Calculated properties

[DFT-PBEsol] rhombohedral O6SnSrZr2 (R3), 4 GPa: V/N = 13.9 Å3/atom
[r2SCAN+rVV10] A15 Nb3Pt: calculated E_g = 0.00 eV; vs experiment: band gap 0 eV (A15, a metal, no gap)